First-principles data

* regular Si–N bond, near-interface, Si3N4 on Al0.25Ga0.75N polar faces, 1.1 Å into the amorphous Si3N4 from interface 2, the N face, (000-1), of Al0.25Ga0.75N against Si3N4, total charge 0, reaction: Si-N + H2 → Si-H + H-N: HISS (remark: one path at one site in one model; the bonds that change differ from those named; not checked against measurements) ETS − EIS 2.33 eV, reverse reaction barrier 2.44 eV, EFS − EIS -0.11 eV
* the reactant complex of the gas-phase oxidative addition WCp2 + SiH2Cl2 → W(SiH2Cl)Cp2Cl, triplet: ωB97X-D3(BJ) S_rel (298 K, 1 bar, separated reactants as zero) -178.4 J/(mol K), additional inter-reactant W–Cl bond distance 3.23 Å, W-Cl MBO (additional reactant–reactant bond) 0.25, additional inter-reactant C–Si bond distance 2.87 Å, C-Si MBO (additional reactant–reactant bond) 0.14, Hirshfeld fragment charge (first reactant) 0.58 e
* non-crystalline In2O3, O atom (bonded to 3 In at 2.05 to 2.15 Å) (the higher in coupling of 2 such), defect-free, quenched sample 7: HSE06 on r2SCAN geometries (remark: such values missed their lab check; a learned potential made the glass) nuclear quadrupole coupling constant C_Q of ¹⁷O 5.82 MHz
* the reaction Si2Cl6* → 2 SiCl3* on Si-terminated CoSi2(111) precovered with 3.4 (Cp) per nm², 1.49 nm² cell: harmonic transition-state theory on optB88-vdW//rev-vdW-DF2 (remark: the same calculation in rev-vdW-DF2 missed its lab check on clean surfaces' barriers; the layer rearranges into a higher form than its reference, and a lower one may exist; the search may have missed a lower arrangement of the layer; the barrier may be too low, as DFT didn't follow the whole path; DFT didn't follow the whole path; may be too fast, as any rise to the separated fragments isn't counted) log10 k_fwd (s⁻¹) at 200 °C -19.3, log10 k_fwd (s⁻¹) at 300 °C -13.8, log10 k_fwd (s⁻¹) at 400 °C -9.9, log10 of the reactive sticking probability at 300 °C, assuming no blocking by the layer -24.5
* bare m-HfO2(001) surface, surface Hf atom (bonded to 5 O, and to 2 Cl of the adsorbate; 0.8 Å below the adsorbate-free surface's top heavy atom) beside intact adsorbed TaCl5, coverage 0.95 per nm²: HSE06 ΔSCF on r2SCAN+rVV10 geometries (remark: its lab check passed, but had no case like this; the surface is metastable, as it has a lower form; its calibration, in a metal, may not carry over; at best metastable, as a reacted form is lower; less sure for a transition metal in a compound) Hf 4f7/2 binding energy (referenced to the vacuum level of the adsorbate-free surface, calibrated to one measured line) 22.32 eV
* beta-Ga2O3 [C2/m], P on O's site, on the O site with 3 Ga neighbours at a mean 1.91 Å, net spin 0 μB at charge +3 and 1 μB at charge +2, in a metastable form at charge +3: HISS (remark: it has rearranged away from the named sites; one charge is never the lowest (negative U); such values missed their lab check) vertical defect-to-conduction-band transition energy, initial charge +2 4.61 eV
* amorphous 3:2:1 indium-gallium-zinc oxide, In atom (bonded to 5 O at 2.06 to 2.22 Å), defect-free, quenched sample 8: r2SCAN meta-GGA (remark: such values missed their lab check, which had only other elements; a learned potential made the glass) quadrupole coupling constant C_Q of ¹¹⁵In -164 MHz, quadrupolar asymmetry parameter ηQ 0.76
* aqueous [Ca(C2H4NO2)(OH)(H2O)5], capped trigonal prismatic, singlet, ligand bound by 1 carboxyl O; ligand, in any protonation state: glycinate: ωB97M-V/SMD//B3LYP-D4 with no outer waters q_IAO(Ca) 1.76 e, intrinsic atomic orbital charge on the glycinate ligand -0.77 e, hydroxo ligand charge q(OH) from IAO population analysis -0.82 e, mean IAO fragment charge per aquo ligand -0.04 e, IAO charge on the most positive H 0.428 e
* O interstitial in 2:3:1 (In:Ga:Zn) amorphous In-Ga-Zn oxide, at a site where it rests at charge 0 as a peroxide ion, with O bonded to Ga at 2.09 Å, In at 2.26 Å, In at 2.42 Å, and O bonded to In at 2.18 Å, In at 2.28 Å: HSE06 (relaxed in HSE06) (remark: a learned potential made the glass; not checked against measurements, and a related check on crystals missed; the RPA puts such levels lower in energy; one site in one model; includes a lasting rearrangement of the glass) transition level (0/2-) below Ec 1.26 eV
* theta-Al2O3 [C2/m], N on O's site next to a vacancy of Al, charge -1, spin 1/2, on the Al site with 4 O at a mean 1.77 Å and the O site with 3 Al at a mean 1.79 Å, about C1 symmetry, nucleus: O with 4 Al at 1.90 to 1.95 Å, 2.59 Å from the atom with the most spin: PBEsol on HSE06 geometries (remark: this charge is never the stable one) isotropic hyperfine parameter a for ¹⁷O -8.59 MHz, uniaxial hyperfine constant b of the oxygen-17 nucleus (A∥ = a + 2b) -4.21 MHz, ¹⁷O NQCC 2.57 MHz, net unpaired spin inside the atomic Voronoi polyhedron 0.025 electrons
* zinc-blende CdTe [F-43m], vacancy of Cd next to interstitial H, charge -1, C3v symmetry, local vibrational mode: the 2nd highest of 2, a bend or wag of H across its bond to Te, 2-fold degenerate: HSE06 at r2SCAN's lattice harmonic wavenumber for a supercell of 64 lattice sites with single-k-point sampling 399 cm-1
* HfSiO4 [I41/amd], Si on Hf's site, net spin 0 μB at charge 0 and 1 μB at charge -1: r2SCAN meta-GGA (remark: such energies were too low in their lab check) vertical defect-to-conduction-band transition energy, initial charge -1 3.78 eV, photon energy of vertical emission on hole capture at charge -1, if radiative 2.21 eV
* Zr(NMe2)4 adsorbed on bare β-Si3N4(0001), coverage 0.67 per nm², intact: r2SCAN+rVV10 (remark: partly dissociated, with a bond stretched by over 18%; the surface is metastable, as it has a lower form) slab deformation energy 2.93 eV, ΔE_def of the adsorbate 4.89 eV, interaction energy of the deformed adsorbate and surface -16.64 eV, nonlocal dispersion contribution to the adsorption energy -1.18 eV
* 4H-SiC [P63mc], Ge on Si's site next to Mg on Si's site, on the hexagonal site of Si and the quasi-cubic site of Si, net spin 1 μB at charge -1 and 0 μB at charge -2: HSE06 hybrid DFT (remark: the pair isn't bound at some charges; from an extrapolated curve; such barriers missed their lab check, and real ones can be far lower) classical hole-capture energy barrier from the crossing of the configuration-coordinate curves, initial charge -2 0.74 eV
* rutile GeO2, point defect Cd_Ge, net spin 2 μB at charge 0 and 1 μB at charge -1: HSE06 hybrid DFT (remark: such energies were too low in their lab check) vertical emission energy for radiative capture of an electron by the defect in charge state 0 2.33 eV, vertical defect-to-conduction-band transition energy, initial charge -1 3.73 eV, vertical valence-band-to-defect transition energy, initial charge 0 1.45 eV
* orthorhombic ordered Mg0.5Zn0.5O [Pmc2_1], point defect Mo_i, an ordered alloy, in the growth that favours it most, with chemical potentials relative to the elements of -0.15 eV for Mo: r2SCAN with HSE06 band edges (remark: a lower state may be missing; the guest may have taken a host atom's site; the host itself is unstable; the chemical potentials are unsure; an unsure finite-size correction; not checked against measurements) formation energy at the VBM for charge state +4 -3.83 eV
* amorphous SiO2 surface with 4.1 OH groups per nm², band of the antisymmetric Mo-Cl stretch of Cl bonded to Mo (one mode per cell) at the reacting site before the step O-H* + (O)2MoCl3* → (O)3MoCl2* + HCl (earlier: MoCl5 binds at O-H and loses Cl as HCl, then the grafted group loses Cl as HCl to another O-H), 1.5 nm² cell: GGA-PBEsol (remark: one small patch, and a learned potential made the glass) avg. bond length (stretching bonds) 2.310 Å
* the reaction Ir(acac)(CO)2(g) + 3/2 N2H4(g) → Ir(s) + 3 HCN(g) + 4 CO(g) + 5 H2(g), acac: acetylacetonate: ωB97M(2) with measured sublimation enthalpies (remark: the same calculation in ωB97M-V missed its lab check) heat of reaction at 298 K (ΔH) 5.72 eV
* MgO, Ti_Mg-Ga_Mg associate, in its lowest form at each charge: r2SCAN meta-GGA (remark: the pair may not be bound; the supercell may bias an open shell's anisotropy; not checked against measurements) lowest eigenvalue of the elastic dipole tensor in charge state +2, with the Fermi level at the VBM (positive for lattice expansion) 2.0 eV, intermediate principal double-force moment of the defect (elastic dipole, positive = expansive), charge +2, Fermi level at the top of the valence band 4.0 eV, largest elastic dipole eigenvalue at charge +2, Fermi energy at the valence-band maximum (positive if the lattice expands) 4.8 eV
* single adatom of Cu on Ta(110) with one quarter of its top-layer sites taken by Zn: r2SCAN+rVV10 (remark: this method missed its lab check on metal adatoms; the added element's arrangement is assumed; one such structure, met by chance) E_ads relative to the isolated atom, incorporated or surface-restructured configuration -4.064 eV
* cubic AlRh [Pm-3m], Si diffusing by the vacancy mechanism, on Al's site, paired with a vacancy of Al: r2SCAN meta-GGA Bader charge of Si in the lowest-energy configuration 0.70 e, Si magnetic moment in the lowest-energy configuration 0 μB, defect relaxation volume in the ground state -7.9 Å^3, nearest silicon-rhodium separation in the lowest-energy state 2.49 Å, nearest silicon-aluminum separation in the lowest-energy state 2.99 Å
* otherwise clean GaP(110), reaction SH* → S* + H* (decomposition of an adsorbed fragment; the group's H moves to a surface P atom that is three or more bonds from its site, and its S atom bonds to a surface Ga atom that is two bonds from its site) at two bonded surface atoms (Ga-SH and P-H), 1.25 nm² cell: r2SCAN+rVV10 product-state change in the outward cell dipole, referenced to the surface before the step -0.06 e Å
* TiI4 adsorbed on Si-terminated C54-TiSi2(111) precovered with 17.6 H per nm², 1.36 nm² cell: rev-vdW-DF2 (remark: the surface itself rearranges; it may split as it lands; the layer has a lower arrangement that the search missed; the search may have missed a lower arrangement of the layer; may include a further rebuilding of the surface) net QTAIM charge on the adsorbate -0.02 e, work function change upon adsorption, ΔΦ 0.26 eV, highest unscaled harmonic adsorbate frequency ω_max 305 cm-1
* the aqueous equilibrium [Sn(OH)6]²⁻ + C6H6O2 ⇌ [Sn(C6H4O2)(OH)4]²⁻ + 2 H2O, ligand, in any protonation state: catecholate: ωB97M-V/C-PCM//B3LYP-D4 with no outer waters (remark: not checked against measurements, and ωB97M-V/SMD's mean absolute error on binding constants is 9.3 log units) log K value for the reaction at 25 °C 13.3
* hexagonal AlTi2N [P6_3/mmc], point defect Sn_N: r2SCAN meta-GGA QTAIM atomic charge q(Sn) -1.10 e, atomic magnetic moment of tin 0 μB, relaxation volume 28.6 Å^3, closest Sn-Ti contact 2.42 Å, closest Sn-N contact 3.04 Å
* aqueous-phase Si–N bond breaking by H3PO4 in silicon nitride modeled by the Si(NH2)3-NH2 cluster, 2 further explicit waters, etchant at 1 mol/L, associative path: B3LYP-D4/C-PCM (remark: this method missed its lab check; ωB97M-V's Si-N barriers are far below those from measured etch rates) Gibbs energy change at 25 °C on going from the structure at the foot of the ωB97M-V barrier to the one at its top 33.8 kJ mol⁻¹
* the reaction HCOOH* → CHOH* + O* on Ru(10-15) precovered with 1.8 (EtCp) per nm², 1.69 nm² cell: optB88-vdW//rev-vdW-DF2 (remark: the same calculation in rev-vdW-DF2 missed its lab check on clean surfaces' barriers; any barrier to entering the layer is left out) TS energy vs. gas-phase reactant -0.51 eV
* amorphous InGaO_x (In/Ga = 2/1), O atom (bonded to 4 In; 2.90 Å from the defect) at interstitial H (charge +1; as a hydroxyl; nearest metals In at 2.5 Å, In at 2.7 Å, In at 2.7 Å, In at 2.8 Å and In at 2.9 Å): r2SCAN meta-GGA (remark: such values missed their lab check; a learned potential made the glass) nuclear quadrupole coupling constant C_Q of ¹⁷O 1.89 MHz, quadrupolar asymmetry parameter ηQ 0.53
* the second intermediate in the aqueous cleavage of the Si-Si bond of SiH2(NH2)-SiH3 (a cluster model of silicon-rich nitride) by HF, 3 further explicit waters, etchant at 1 mol/L, associative path; at this point: adduct: B3LYP-D4/C-PCM Si–Si_LG distance (LG: leaving group) 2.430 Å
* fluorinated anatase TiO2(101), with 5.2 terminal F and 5.2 bridging F per nm², after adsorbing 1.7 HF per nm², removal of one surface atom as H2O(g), 1.16 nm² cell: rev-vdW-DF2//r2SCAN+rVV10 (remark: not checked against measurements; a rebuilt layer, which a real surface needn't reach; an upper bound) E_removal (easiest site found, any ligands from the surface) 0.80 eV
* Ag, vacancy-mediated Zn diffusion on the Ag sublattice, path: the lowest for long-range travel: RPBE (remark: a rival form or path lies close; the same calculation in PBEsol missed its lab check) migration volume ΔVm = ∂Em/∂P 3.1 Å^3, strain derivative of the migration barrier for biaxial strain in the (111) plane (tensile positive), minimum over orientations -20 meV/%, dE_m/dε for in-plane biaxial strain, (111) plane (ε > 0 in tension, max. over orientations) -5 meV/%, minimum strain derivative of the migration barrier over orientations, uniaxial stress along [100] (tensile strain positive) -37 meV/%, (∂Em/∂ε)_max over orientations, uniaxial stress along [100], tension positive 15 meV/%
* reaction Mo((CH3)3CN)2(N(CH3)2)2* → Mo(CH3C(CH2)(CH3)N)((CH3)3CN)(N(CH3)2)2* + H* on Si-terminated tetragonal MoSi2(112) precovered with 19.4 Mo per nm², 1.65 nm² cell: optB88-vdW//rev-vdW-DF2 (remark: the same calculation in rev-vdW-DF2 missed its lab check on clean surfaces' barriers; an adsorbed state may be short-lived) activation energy (Ea) relative to the adsorbed reactant state 0.66 eV